Relaxed structures from a DFT study of these cases:
- bis(tert-butylimido)bis(dimethylamido)molybdenum adsorbed on TiN(111), with a full layer of O in the places of the next N, and H on one O in three
- the reaction O-H* + Mo(NtBu)2(NMe2)2 → O-Mo(NtBu)2(NMe2)* + HNMe2 (with further changes of bonds; Mo(NtBu)2(NMe2)2 = bis(tert-butylimido)bis(dimethylamido)molybdenum) on TiN(111), with a full layer of O in the places of the next N, and H on one O in three

They can include metastable forms and reference structures, such as a clean host or a free molecule. Learned potentials proposed many of the starting structures, and made any amorphous part.

A slab (C12H37MoN67O42Ti84), relaxed in r2SCAN+rVV10 with the first 84 atoms held:
243
Lattice="13.6884 0 0 -6.8442 11.8545 0 0 0 32.5" pbc="T T F"
O 4.563 0 6
O 1.63 0.564 6
O 12.385 1.129 6
O 9.452 1.694 6
O 6.518 2.258 6
O 3.585 2.822 6
O 0.652 3.387 6
O -2.281 3.952 6
O 8.474 4.516 6
O 5.541 5.08 6
O 2.607 5.645 6
O -0.326 6.21 6
O -3.259 6.774 6
O 7.496 7.338 6
O 4.563 7.903 6
O 1.63 8.468 6
O -1.304 9.032 6
O -4.237 9.596 6
O 6.518 10.161 6
O 3.585 10.726 6
O 0.652 11.29 6
Ti 9.126 0 6.95
Ti 6.192 0.564 6.95
Ti 3.259 1.129 6.95
Ti 0.326 1.694 6.95
Ti 11.081 2.258 6.95
Ti 8.148 2.822 6.95
Ti 5.215 3.387 6.95
Ti 2.281 3.952 6.95
Ti -0.652 4.516 6.95
Ti 10.103 5.08 6.95
Ti 7.17 5.645 6.95
Ti 4.237 6.21 6.95
Ti 1.304 6.774 6.95
Ti -1.63 7.338 6.95
Ti -4.563 7.903 6.95
Ti 6.192 8.468 6.95
Ti 3.259 9.032 6.95
Ti 0.326 9.596 6.95
Ti -2.607 10.161 6.95
Ti -5.541 10.726 6.95
Ti 5.215 11.29 6.95
N 0 0 8.17
N 10.755 0.564 8.17
N 7.822 1.129 8.17
N 4.889 1.694 8.17
N 1.956 2.258 8.17
N -0.978 2.822 8.17
N 9.778 3.387 8.17
N 6.844 3.952 8.17
N 3.911 4.516 8.17
N 0.978 5.08 8.17
N -1.956 5.645 8.17
N 8.8 6.21 8.17
N 5.866 6.774 8.17
N 2.933 7.338 8.17
N 0 7.903 8.17
N -2.933 8.468 8.17
N 7.822 9.032 8.17
N 4.889 9.596 8.17
N 1.956 10.161 8.17
N -0.978 10.726 8.17
N -3.911 11.29 8.17
Ti 4.563 0 9.389
Ti 1.63 0.564 9.389
Ti 12.385 1.129 9.389
Ti 9.452 1.694 9.389
Ti 6.518 2.258 9.389
Ti 3.585 2.822 9.389
Ti 0.652 3.387 9.389
Ti -2.281 3.952 9.389
Ti 8.474 4.516 9.389
Ti 5.541 5.08 9.389
Ti 2.607 5.645 9.389
Ti -0.326 6.21 9.389
Ti -3.259 6.774 9.389
Ti 7.496 7.338 9.389
Ti 4.563 7.903 9.389
Ti 1.63 8.468 9.389
Ti -1.304 9.032 9.389
Ti -4.237 9.596 9.389
Ti 6.518 10.161 9.389
Ti 3.585 10.726 9.389
Ti 0.652 11.29 9.389
N 9.12 0.003 10.611
N 6.192 0.566 10.612
N 3.26 1.122 10.614
N 0.327 1.697 10.609
N 11.085 2.261 10.608
N 8.144 2.82 10.611
N 5.212 3.39 10.614
N 2.284 3.952 10.616
N -0.651 4.518 10.609
N 10.103 5.08 10.612
N 7.175 5.646 10.614
N 4.237 6.206 10.614
N 1.297 6.778 10.613
N -1.63 7.341 10.614
N 9.124 7.899 10.614
N 6.192 8.469 10.609
N 3.261 9.031 10.61
N 0.325 9.597 10.611
N -2.607 10.162 10.612
N -5.537 10.727 10.615
N 5.215 11.287 10.609
Ti 0.005 0.007 11.826
Ti 10.75 0.567 11.812
Ti 7.819 1.128 11.849
Ti 4.888 1.695 11.839
Ti 1.964 2.25 11.833
Ti -0.975 2.828 11.84
Ti 9.767 3.385 11.829
Ti 6.845 3.954 11.842
Ti 0.979 5.089 11.833
Ti -1.954 5.653 11.83
Ti 8.812 6.204 11.842
Ti 5.872 6.772 11.83
Ti 2.923 7.333 11.831
Ti -0.005 7.915 11.833
Ti -2.937 8.471 11.842
Ti 7.826 9.027 11.834
Ti 4.892 9.598 11.846
Ti 1.951 10.159 11.829
Ti -0.978 10.727 11.84
Ti -3.908 11.281 11.844
Ti 3.909 4.518 11.855
N -2.272 3.954 13.048
N 3.588 10.724 13.047
N 4.554 -0.001 13.073
N 1.627 0.568 13.074
N 12.39 1.12 13.051
N 9.449 1.695 13.057
N 6.533 2.249 13.071
N 3.588 2.836 13.07
N 0.64 3.383 13.059
N 8.475 4.53 13.069
N 5.528 5.078 13.069
N 2.616 5.637 13.068
N -0.326 6.207 13.072
N -3.276 6.77 13.069
N 7.491 7.344 13.076
N 4.568 7.912 13.057
N 1.627 8.466 13.069
N -1.288 9.02 13.069
N -4.235 9.615 13.07
N 6.512 10.156 13.057
N 0.654 11.303 13.063
Ti 3.268 1.211 14.249
Ti 11.072 2.244 14.225
Ti 5.276 3.334 14.247
Ti 2.202 3.927 14.245
Ti 10.16 5.018 14.245
Ti 7.093 5.628 14.244
Ti 4.249 6.292 14.246
Ti 1.362 6.723 14.242
Ti -1.704 7.305 14.242
Ti -4.555 7.989 14.245
Ti 0.358 9.676 14.246
Ti -2.542 10.106 14.249
Ti -5.619 10.711 14.241
Ti 2.335 11.828 14.229
Ti 6.135 0.546 14.262
Ti 0.326 1.688 14.303
Ti 8.173 2.89 14.261
Ti -0.654 4.513 14.316
Ti 6.191 8.475 14.321
Ti 3.247 9.027 14.276
Ti 5.214 11.31 14.266
O 13.677 0.007 15.278
O 10.755 0.565 15.307
O 4.887 1.693 15.272
O 1.946 2.251 15.271
O -0.991 2.819 15.254
O 9.793 3.369 15.274
O 6.85 3.958 15.262
O 0.968 5.084 15.269
O -1.952 5.639 15.275
O 5.868 6.783 15.272
O 2.928 7.346 15.269
O -2.934 8.464 15.268
O 7.813 9.035 15.273
O 4.872 9.606 15.254
O 1.976 10.17 15.275
O -0.97 10.72 15.266
O 7.842 1.127 15.387
O 3.912 4.516 15.382
O 8.802 6.211 15.38
O 0 7.905 15.38
O -3.908 11.289 15.383
H 3.917 4.51 16.344
H 8.792 6.231 16.342
H -0.015 7.891 16.342
H -3.902 11.287 16.345
H 8 1.096 16.373
H 3.751 10.705 16.747
H 11.291 2.16 16.777
H 6.353 2.595 17.197
H 5.98 0.048 17.298
H 5.892 10.944 17.526
H -0.526 1.124 17.586
H -2.137 4.323 17.637
H 3.188 8.607 17.64
H -0.301 2.865 17.719
H 5.434 9.255 17.724
N 11.374 2.218 17.794
N 3.82 10.625 17.765
H 9.902 3.715 17.902
H 1.893 9.798 17.895
C -0.879 2.018 18.095
C 5.226 10.272 18.065
N 8.315 1.032 18.188
C 10.948 3.585 18.174
C 2.911 9.526 18.165
C 6.466 2.601 18.279
C 6.072 0.121 18.381
H 7.145 3.414 18.55
Mo 10.026 0.691 18.598
H 5.489 2.801 18.727
H 5.077 0.288 18.802
C 7.006 1.263 18.794
H -0.393 11.022 18.758
H 5.393 10.35 19.14
H -0.749 1.92 19.172
H 2.985 9.383 19.244
H 11.071 3.705 19.252
N 10.401 0.573 20.299
C 7.115 1.308 20.318
H 7.785 2.111 20.631
H 7.512 0.366 20.701
H 6.129 1.481 20.758
H 12.921 0.134 21.082
H 4.371 10.129 21.412
H 12.489 1.802 21.497
C 10.844 0.399 21.661
C 12.332 0.755 21.76
H 2.729 10.522 21.946
C 3.782 10.788 22.051
H 10.136 2.353 22.274
H 8.976 1.049 22.555
C 10.033 1.312 22.585
H 12.695 0.599 22.778
H 4.083 10.624 23.088
H 10.388 1.219 23.614

A slab (C12H37MoN67O42Ti84), relaxed in r2SCAN+rVV10 with the first 84 atoms held:
243
Lattice="13.6884 0 0 -6.8442 11.8545 0 0 0 32.5" pbc="T T F"
O 4.563 0 6
O 1.63 0.564 6
O 12.385 1.129 6
O 9.452 1.694 6
O 6.518 2.258 6
O 3.585 2.822 6
O 0.652 3.387 6
O -2.281 3.952 6
O 8.474 4.516 6
O 5.541 5.08 6
O 2.607 5.645 6
O -0.326 6.21 6
O -3.259 6.774 6
O 7.496 7.338 6
O 4.563 7.903 6
O 1.63 8.468 6
O -1.304 9.032 6
O -4.237 9.596 6
O 6.518 10.161 6
O 3.585 10.726 6
O 0.652 11.29 6
Ti 9.126 0 6.95
Ti 6.192 0.564 6.95
Ti 3.259 1.129 6.95
Ti 0.326 1.694 6.95
Ti 11.081 2.258 6.95
Ti 8.148 2.822 6.95
Ti 5.215 3.387 6.95
Ti 2.281 3.952 6.95
Ti -0.652 4.516 6.95
Ti 10.103 5.08 6.95
Ti 7.17 5.645 6.95
Ti 4.237 6.21 6.95
Ti 1.304 6.774 6.95
Ti -1.63 7.338 6.95
Ti -4.563 7.903 6.95
Ti 6.192 8.468 6.95
Ti 3.259 9.032 6.95
Ti 0.326 9.596 6.95
Ti -2.607 10.161 6.95
Ti -5.541 10.726 6.95
Ti 5.215 11.29 6.95
N 0 0 8.17
N 10.755 0.564 8.17
N 7.822 1.129 8.17
N 4.889 1.694 8.17
N 1.956 2.258 8.17
N -0.978 2.822 8.17
N 9.778 3.387 8.17
N 6.844 3.952 8.17
N 3.911 4.516 8.17
N 0.978 5.08 8.17
N -1.956 5.645 8.17
N 8.8 6.21 8.17
N 5.866 6.774 8.17
N 2.933 7.338 8.17
N 0 7.903 8.17
N -2.933 8.468 8.17
N 7.822 9.032 8.17
N 4.889 9.596 8.17
N 1.956 10.161 8.17
N -0.978 10.726 8.17
N -3.911 11.29 8.17
Ti 4.563 0 9.389
Ti 1.63 0.564 9.389
Ti 12.385 1.129 9.389
Ti 9.452 1.694 9.389
Ti 6.518 2.258 9.389
Ti 3.585 2.822 9.389
Ti 0.652 3.387 9.389
Ti -2.281 3.952 9.389
Ti 8.474 4.516 9.389
Ti 5.541 5.08 9.389
Ti 2.607 5.645 9.389
Ti -0.326 6.21 9.389
Ti -3.259 6.774 9.389
Ti 7.496 7.338 9.389
Ti 4.563 7.903 9.389
Ti 1.63 8.468 9.389
Ti -1.304 9.032 9.389
Ti -4.237 9.596 9.389
Ti 6.518 10.161 9.389
Ti 3.585 10.726 9.389
Ti 0.652 11.29 9.389
N 9.123 0.005 10.615
N 6.192 0.566 10.612
N 3.259 1.123 10.613
N 0.324 1.696 10.61
N 11.083 2.259 10.611
N 8.147 2.818 10.614
N 5.212 3.39 10.613
N 2.285 3.953 10.612
N -0.654 4.514 10.61
N 10.1 5.083 10.614
N 7.173 5.647 10.612
N 4.236 6.206 10.612
N 1.301 6.779 10.612
N -1.625 7.342 10.613
N 9.124 7.9 10.613
N 6.188 8.472 10.613
N 3.262 9.034 10.614
N 0.328 9.597 10.611
N -2.608 10.161 10.612
N -5.537 10.727 10.612
N 5.213 11.288 10.615
Ti 10.751 0.566 11.837
Ti 7.812 1.128 11.846
Ti 4.888 1.696 11.838
Ti 1.961 2.254 11.827
Ti 9.773 3.385 11.834
Ti 6.845 3.952 11.834
Ti 0.978 5.088 11.827
Ti -1.955 5.654 11.83
Ti 5.865 6.776 11.832
Ti 2.934 7.337 11.838
Ti 0.003 7.912 11.846
Ti -2.935 8.467 11.837
Ti 7.82 9.035 11.835
Ti 1.958 10.164 11.837
Ti -0.976 10.725 11.836
Ti -3.907 11.285 11.846
Ti -6.839 11.853 11.832
Ti -0.978 2.823 11.851
Ti 3.908 4.516 11.856
Ti 8.8 6.209 11.854
Ti 4.887 9.601 11.856
N 1.63 0.565 13.07
N 12.382 1.141 13.061
N 9.458 1.697 13.078
N 6.531 2.249 13.067
N 3.587 2.833 13.067
N 0.646 3.386 13.051
N -2.279 3.945 13.059
N 8.476 4.529 13.067
N 5.526 5.076 13.066
N 2.616 5.638 13.066
N -0.324 6.211 13.066
N -3.271 6.771 13.067
N 7.504 7.332 13.067
N 4.565 7.918 13.069
N 1.616 8.462 13.069
N -1.293 9.022 13.067
N -4.236 9.613 13.067
N 6.507 10.158 13.069
N 3.594 10.719 13.072
N 0.657 11.305 13.068
N -2.297 11.852 13.067
Ti 6.112 0.538 14.245
Ti 3.263 1.213 14.245
Ti 8.17 2.902 14.242
Ti 5.279 3.329 14.247
Ti 2.204 3.928 14.231
Ti 10.166 5.03 14.244
Ti 7.088 5.615 14.24
Ti 4.251 6.294 14.246
Ti 1.359 6.71 14.242
Ti -1.702 7.307 14.238
Ti -4.546 7.989 14.243
Ti 6.256 8.414 14.25
Ti 0.341 9.682 14.247
Ti -2.544 10.108 14.243
Ti -5.622 10.706 14.246
Ti 5.231 11.374 14.246
Ti 2.348 11.809 14.247
Ti 0.331 1.682 14.269
Ti 11.078 2.262 14.313
Ti -0.655 4.537 14.269
Ti 3.176 9.007 14.251
O 0.004 0.005 15.277
O 10.758 0.572 15.286
O 4.882 1.694 15.275
O 1.944 2.257 15.283
O -0.959 2.838 15.293
O 9.78 3.393 15.281
O 6.848 3.951 15.276
O 0.967 5.072 15.284
O -1.948 5.643 15.274
O 5.867 6.772 15.275
O 2.927 7.333 15.276
O -2.93 8.462 15.281
O 7.822 9.035 15.276
O 1.956 10.166 15.277
O -0.979 10.725 15.277
O 7.814 1.127 15.371
O 3.914 4.518 15.381
O 8.785 6.216 15.373
O 0.004 7.901 15.379
O 4.888 9.597 15.382
O -3.91 11.289 15.382
H 7.799 1.12 16.333
H 3.972 4.548 16.34
H 8.705 6.235 16.331
H 0.038 7.9 16.339
H 4.886 9.592 16.344
H -3.881 11.262 16.342
H -0.196 3.25 16.824
H -2.854 7.109 17.24
H 2.148 3.241 17.3
H 0.924 1.239 17.446
H 8.829 2.67 17.519
H 9.889 1.264 17.552
H 10.182 5.507 17.623
H 12.869 1.267 17.743
H 1.426 4.801 17.733
N 0.114 3.15 17.817
C 1.462 3.741 17.986
C -3.016 6.383 18.044
C 0.136 1.686 18.056
C 9.174 1.842 18.141
H 8.328 1.201 18.411
H -0.867 7.873 18.366
N -1.743 5.988 18.63
H -3.659 6.841 18.81
N 10.924 3.22 19.039
H 1.778 3.604 19.02
H 0.312 1.489 19.115
Mo -1.302 4.156 19.078
C -1.011 7.127 19.157
C 9.817 2.379 19.422
H -0.037 6.825 19.538
H 8.462 4.062 19.574
H 11.063 0.635 19.74
H -1.574 7.616 19.963
C 8.814 3.24 20.199
C 10.326 1.224 20.288
H 7.955 2.633 20.492
H 9.496 0.569 20.563
N -0.509 4.148 20.639
H 9.276 3.655 21.097
H 10.788 1.603 21.201
H 1.151 2.302 21.634
H -0.521 1.76 21.853
H 1.738 4.754 21.925
C -0.254 3.905 22.035
C 0.236 2.463 22.206
H 0.482 5.916 22.376
H 11.37 3.428 22.493
C 0.824 4.888 22.505
H -1.914 5.141 22.676
C -1.547 4.125 22.825
H 0.445 2.255 23.257
H 1.055 4.727 23.56
H -1.37 3.969 23.892

A slab (C10H30MoN66O42Ti84, net moment 0.9 μB), relaxed in r2SCAN+rVV10 with the first 84 atoms held:
233
Lattice="13.6884 0 0 -6.8442 11.8545 0 0 0 32.5" pbc="T T F"
O 4.563 0 6
O 1.63 0.564 6
O 12.385 1.129 6
O 9.452 1.694 6
O 6.518 2.258 6
O 3.585 2.822 6
O 0.652 3.387 6
O -2.281 3.952 6
O 8.474 4.516 6
O 5.541 5.08 6
O 2.607 5.645 6
O -0.326 6.21 6
O -3.259 6.774 6
O 7.496 7.338 6
O 4.563 7.903 6
O 1.63 8.468 6
O -1.304 9.032 6
O -4.237 9.596 6
O 6.518 10.161 6
O 3.585 10.726 6
O 0.652 11.29 6
Ti 9.126 0 6.95
Ti 6.192 0.564 6.95
Ti 3.259 1.129 6.95
Ti 0.326 1.694 6.95
Ti 11.081 2.258 6.95
Ti 8.148 2.822 6.95
Ti 5.215 3.387 6.95
Ti 2.281 3.952 6.95
Ti -0.652 4.516 6.95
Ti 10.103 5.08 6.95
Ti 7.17 5.645 6.95
Ti 4.237 6.21 6.95
Ti 1.304 6.774 6.95
Ti -1.63 7.338 6.95
Ti -4.563 7.903 6.95
Ti 6.192 8.468 6.95
Ti 3.259 9.032 6.95
Ti 0.326 9.596 6.95
Ti -2.607 10.161 6.95
Ti -5.541 10.726 6.95
Ti 5.215 11.29 6.95
N 0 0 8.17
N 10.755 0.564 8.17
N 7.822 1.129 8.17
N 4.889 1.694 8.17
N 1.956 2.258 8.17
N -0.978 2.822 8.17
N 9.778 3.387 8.17
N 6.844 3.952 8.17
N 3.911 4.516 8.17
N 0.978 5.08 8.17
N -1.956 5.645 8.17
N 8.8 6.21 8.17
N 5.866 6.774 8.17
N 2.933 7.338 8.17
N 0 7.903 8.17
N -2.933 8.468 8.17
N 7.822 9.032 8.17
N 4.889 9.596 8.17
N 1.956 10.161 8.17
N -0.978 10.726 8.17
N -3.911 11.29 8.17
Ti 4.563 0 9.389
Ti 1.63 0.564 9.389
Ti 12.385 1.129 9.389
Ti 9.452 1.694 9.389
Ti 6.518 2.258 9.389
Ti 3.585 2.822 9.389
Ti 0.652 3.387 9.389
Ti -2.281 3.952 9.389
Ti 8.474 4.516 9.389
Ti 5.541 5.08 9.389
Ti 2.607 5.645 9.389
Ti -0.326 6.21 9.389
Ti -3.259 6.774 9.389
Ti 7.496 7.338 9.389
Ti 4.563 7.903 9.389
Ti 1.63 8.468 9.389
Ti -1.304 9.032 9.389
Ti -4.237 9.596 9.389
Ti 6.518 10.161 9.389
Ti 3.585 10.726 9.389
Ti 0.652 11.29 9.389
N 9.122 0.003 10.613
N 6.194 0.565 10.615
N 3.259 1.128 10.611
N 0.326 1.693 10.613
N 11.087 2.26 10.613
N 8.148 2.819 10.614
N 5.208 3.392 10.612
N 2.281 3.952 10.614
N -0.654 4.514 10.615
N 10.102 5.082 10.61
N 7.172 5.643 10.608
N 4.237 6.21 10.612
N 1.306 6.774 10.613
N -1.626 7.341 10.614
N -4.562 7.902 10.611
N 6.188 8.471 10.612
N 3.258 9.033 10.611
N 0.326 9.589 10.613
N -2.607 10.165 10.609
N -5.537 10.728 10.61
N 5.212 11.288 10.611
Ti 10.754 0.569 11.837
Ti 4.89 1.705 11.829
Ti 1.956 2.262 11.836
Ti -0.966 2.817 11.84
Ti 9.784 3.384 11.828
Ti 6.834 3.945 11.83
Ti 3.904 4.527 11.832
Ti 0.974 5.084 11.841
Ti -1.953 5.641 11.836
Ti 8.799 6.213 11.848
Ti 5.868 6.773 11.831
Ti 2.934 7.338 11.842
Ti 0.003 7.893 11.841
Ti -2.929 8.474 11.829
Ti 7.817 9.035 11.811
Ti 4.886 9.596 11.844
Ti 1.955 10.162 11.838
Ti -0.968 10.717 11.829
Ti -3.91 11.289 11.849
Ti 6.837 11.849 11.834
Ti 7.819 1.131 11.853
N 7.5 7.333 13.045
N 1.64 0.567 13.055
N 12.385 1.143 13.067
N 9.438 1.692 13.066
N 6.526 2.25 13.067
N 3.586 2.82 13.073
N 0.635 3.383 13.07
N 11.404 3.955 13.075
N 8.478 4.525 13.058
N 5.537 5.079 13.068
N 2.621 5.633 13.07
N -0.324 6.228 13.07
N -3.263 6.763 13.053
N 4.559 7.914 13.057
N 1.62 8.466 13.074
N -1.308 9.037 13.072
N -4.238 9.595 13.059
N 6.525 10.163 13.062
N 3.598 10.715 13.067
N 0.654 11.303 13.067
N -2.292 11.851 13.06
Ti 6.115 0.541 14.242
Ti 11.005 2.24 14.243
Ti 8.16 2.903 14.245
Ti 5.271 3.335 14.243
Ti 2.207 3.924 14.243
Ti -0.641 4.601 14.248
Ti -1.706 7.325 14.242
Ti -4.546 7.908 14.229
Ti 6.215 8.426 14.197
Ti 0.333 9.675 14.243
Ti 2.341 11.803 14.245
Ti 3.256 1.132 14.323
Ti 0.378 1.634 14.252
Ti 10.109 5.081 14.321
Ti 7.151 5.639 14.284
Ti 4.267 6.287 14.251
Ti 1.368 6.722 14.251
Ti 3.198 9.014 14.276
Ti -2.606 10.151 14.316
Ti -5.537 10.753 14.254
Ti 5.229 11.355 14.254
O 10.757 0.571 15.254
O 4.883 1.697 15.267
O 1.959 2.256 15.267
O 9.779 3.393 15.267
O 6.839 3.958 15.263
O 0.977 5.078 15.268
O -1.964 5.649 15.271
O 8.789 6.211 15.259
O 5.887 6.781 15.273
O 2.942 7.337 15.271
O -2.944 8.473 15.272
O 4.899 9.588 15.348
O 1.952 10.163 15.271
O -0.984 10.72 15.265
O -3.905 11.288 15.25
O 6.838 11.838 15.27
O 7.822 1.129 15.381
O -0.977 2.824 15.382
O 3.91 4.518 15.382
O 0.001 7.904 15.382
O 7.814 9.023 15.379
H 7.823 1.124 16.343
H -0.973 2.823 16.345
H 3.898 4.518 16.344
H 0.003 7.912 16.344
H 5.156 9.547 16.338
H 8.28 6.901 16.762
H 3.596 11.036 17.335
Mo 7.579 9.413 17.398
H -2.629 11.172 17.372
H 2.356 1.016 17.559
H -3.407 7.753 17.586
N 8.226 7.332 17.7
N 5.846 9.572 17.838
H 3.392 8.596 17.932
H 6.299 6.554 17.978
H 11.691 0.178 18.083
C -4.091 7.215 18.242
H 9.893 6.162 18.275
N -5.023 10.397 18.328
C 4.122 11.237 18.269
C -2.675 10.999 18.446
C 7.263 6.531 18.482
C 2.346 0.862 18.638
H 7.614 5.496 18.555
H -2.39 9.964 18.644
C 4.828 9.982 18.79
C 3.819 8.832 18.91
H -1.954 11.656 18.939
H 1.339 1.063 19.01
C -4.086 11.279 18.975
H 3.394 11.586 19.006
H 3.041 1.566 19.103
H -4.059 7.644 19.243
H 4.306 7.936 19.299
H 7.164 6.953 19.482
H 3.007 9.108 19.587
H 6.191 11.093 20.044
C 5.476 10.275 20.144
H 6.013 9.397 20.51
C -4.149 11.038 20.486
H -3.871 10.009 20.719
H 4.717 10.555 20.879
H -5.157 11.216 20.862
H -3.458 11.708 21.002

A slab (C10H30MoN66O42Ti84, net moment 0.9 μB), relaxed in r2SCAN+rVV10 with the first 84 atoms held:
233
Lattice="13.6884 0 0 -6.8442 11.8545 0 0 0 32.5" pbc="T T F"
O 4.563 0 6
O 1.63 0.564 6
O 12.385 1.129 6
O 9.452 1.694 6
O 6.518 2.258 6
O 3.585 2.822 6
O 0.652 3.387 6
O -2.281 3.952 6
O 8.474 4.516 6
O 5.541 5.08 6
O 2.607 5.645 6
O -0.326 6.21 6
O -3.259 6.774 6
O 7.496 7.338 6
O 4.563 7.903 6
O 1.63 8.468 6
O -1.304 9.032 6
O -4.237 9.596 6
O 6.518 10.161 6
O 3.585 10.726 6
O 0.652 11.29 6
Ti 9.126 0 6.95
Ti 6.192 0.564 6.95
Ti 3.259 1.129 6.95
Ti 0.326 1.694 6.95
Ti 11.081 2.258 6.95
Ti 8.148 2.822 6.95
Ti 5.215 3.387 6.95
Ti 2.281 3.952 6.95
Ti -0.652 4.516 6.95
Ti 10.103 5.08 6.95
Ti 7.17 5.645 6.95
Ti 4.237 6.21 6.95
Ti 1.304 6.774 6.95
Ti -1.63 7.338 6.95
Ti -4.563 7.903 6.95
Ti 6.192 8.468 6.95
Ti 3.259 9.032 6.95
Ti 0.326 9.596 6.95
Ti -2.607 10.161 6.95
Ti -5.541 10.726 6.95
Ti 5.215 11.29 6.95
N 0 0 8.17
N 10.755 0.564 8.17
N 7.822 1.129 8.17
N 4.889 1.694 8.17
N 1.956 2.258 8.17
N -0.978 2.822 8.17
N 9.778 3.387 8.17
N 6.844 3.952 8.17
N 3.911 4.516 8.17
N 0.978 5.08 8.17
N -1.956 5.645 8.17
N 8.8 6.21 8.17
N 5.866 6.774 8.17
N 2.933 7.338 8.17
N 0 7.903 8.17
N -2.933 8.468 8.17
N 7.822 9.032 8.17
N 4.889 9.596 8.17
N 1.956 10.161 8.17
N -0.978 10.726 8.17
N -3.911 11.29 8.17
Ti 4.563 0 9.389
Ti 1.63 0.564 9.389
Ti 12.385 1.129 9.389
Ti 9.452 1.694 9.389
Ti 6.518 2.258 9.389
Ti 3.585 2.822 9.389
Ti 0.652 3.387 9.389
Ti -2.281 3.952 9.389
Ti 8.474 4.516 9.389
Ti 5.541 5.08 9.389
Ti 2.607 5.645 9.389
Ti -0.326 6.21 9.389
Ti -3.259 6.774 9.389
Ti 7.496 7.338 9.389
Ti 4.563 7.903 9.389
Ti 1.63 8.468 9.389
Ti -1.304 9.032 9.389
Ti -4.237 9.596 9.389
Ti 6.518 10.161 9.389
Ti 3.585 10.726 9.389
Ti 0.652 11.29 9.389
N 9.122 0.003 10.612
N 6.194 0.565 10.615
N 3.259 1.129 10.61
N 0.325 1.693 10.612
N 11.087 2.261 10.613
N 8.148 2.82 10.614
N 5.208 3.392 10.612
N 2.281 3.952 10.615
N -0.654 4.514 10.615
N 10.102 5.082 10.61
N 7.172 5.644 10.609
N 4.238 6.21 10.611
N 1.306 6.775 10.613
N -1.627 7.34 10.615
N -4.563 7.901 10.612
N 6.188 8.471 10.612
N 3.259 9.033 10.612
N 0.326 9.589 10.613
N -2.607 10.164 10.608
N -5.537 10.728 10.61
N 5.211 11.288 10.61
Ti 10.754 0.57 11.836
Ti 4.891 1.705 11.827
Ti 1.956 2.263 11.834
Ti -0.967 2.817 11.84
Ti 9.784 3.384 11.83
Ti 6.834 3.946 11.83
Ti 3.905 4.527 11.832
Ti 0.974 5.085 11.841
Ti -1.954 5.641 11.837
Ti 8.799 6.214 11.85
Ti 5.868 6.774 11.833
Ti 2.935 7.338 11.843
Ti 0.002 7.893 11.841
Ti -2.929 8.474 11.829
Ti 7.817 9.036 11.812
Ti 4.886 9.596 11.844
Ti 1.955 10.162 11.837
Ti -0.969 10.717 11.827
Ti -3.91 11.289 11.847
Ti 6.837 11.85 11.833
Ti 7.82 1.131 11.853
N 7.5 7.334 13.047
N 1.64 0.567 13.053
N 12.385 1.145 13.066
N 9.438 1.691 13.067
N 6.527 2.249 13.066
N 3.587 2.821 13.07
N 0.635 3.384 13.07
N 11.403 3.955 13.077
N 8.479 4.526 13.059
N 5.537 5.079 13.069
N 2.621 5.633 13.07
N -0.325 6.228 13.071
N -3.264 6.763 13.056
N 4.559 7.915 13.059
N 1.622 8.466 13.073
N -1.308 9.037 13.072
N -4.238 9.595 13.06
N 6.527 10.163 13.061
N 3.597 10.714 13.066
N 0.654 11.303 13.065
N -2.291 11.851 13.058
Ti 6.115 0.541 14.242
Ti 11.005 2.239 14.245
Ti 8.16 2.902 14.246
Ti 5.272 3.335 14.241
Ti 2.208 3.924 14.242
Ti -0.642 4.6 14.249
Ti -1.707 7.325 14.244
Ti -4.547 7.906 14.234
Ti 6.213 8.427 14.202
Ti 0.333 9.675 14.241
Ti 5.229 11.354 14.245
Ti 2.342 11.805 14.246
Ti 3.257 1.133 14.317
Ti 0.379 1.636 14.252
Ti 10.106 5.081 14.326
Ti 7.153 5.638 14.284
Ti 4.267 6.285 14.253
Ti 1.368 6.722 14.251
Ti 3.199 9.014 14.28
Ti -2.607 10.151 14.314
Ti -5.536 10.755 14.254
O -3.901 11.288 15.249
O 10.758 0.565 15.262
O 4.884 1.697 15.264
O 1.96 2.257 15.264
O 9.779 3.392 15.268
O 6.838 3.957 15.264
O 0.977 5.078 15.267
O -1.964 5.649 15.272
O 8.786 6.213 15.263
O 5.888 6.781 15.275
O 2.941 7.336 15.269
O -2.943 8.475 15.272
O 4.9 9.594 15.347
O 1.949 10.163 15.265
O -0.983 10.72 15.262
O 6.837 11.843 15.264
O 7.82 1.128 15.381
O -0.977 2.822 15.384
O 3.911 4.515 15.381
O 0.001 7.904 15.382
O 7.815 9.026 15.381
H 7.817 1.123 16.343
H -0.971 2.815 16.347
H 3.9 4.496 16.343
H 0.006 7.913 16.344
H 5.161 9.623 16.34
H 8.113 6.922 16.772
H 2.795 0.899 17.413
Mo 7.608 9.484 17.389
H 3.294 10.56 17.384
H -2.448 10.789 17.41
H 11.876 0.501 17.496
H -3.507 7.643 17.552
N 8.103 7.36 17.705
N 5.89 9.825 17.792
H 6.128 6.738 18.042
C 9.473 7.155 18.223
H 9.7 6.086 18.26
N -4.957 10.427 18.315
H 3.403 9.144 18.44
C 3.566 10.223 18.386
C 12.109 0.211 18.523
C 2.734 0.82 18.497
C 7.102 6.642 18.518
C -2.551 10.709 18.492
H 7.371 5.583 18.591
H 13.155 0.448 18.729
C 5.026 10.562 18.706
H 1.76 1.196 18.818
H -2.418 9.665 18.783
H 3.514 1.442 18.943
C -3.925 11.219 18.939
H -1.762 11.3 18.962
H 2.9 10.711 19.103
H 11.471 0.78 19.204
H -4.139 7.589 19.22
H 7.065 7.079 19.515
C 5.361 10.143 20.14
H 5.19 9.073 20.272
H 6.409 10.357 20.357
C -4.077 11.099 20.458
H -3.982 10.057 20.772
H -5.054 11.468 20.774
H 4.733 10.684 20.852
H -3.304 11.684 20.961
